Q: What does r2SCAN+rVV10 give for tetraisopropoxohafnium adsorbed on a-HfO$_2$ with an OH site density of 6.7 sites/nm² (2.39 nm² cell) (remark: one patch of a glass that a learned potential made)?
A: The change in the cell's dipole moment on adsorption (positive if its positive end points outward) is 0.24 e Å, the zero-point correction to the adsorption energy is 0.08 eV and the harmonic entropy of adsorption (250 °C, 1 bar) is -299 J/(mol K).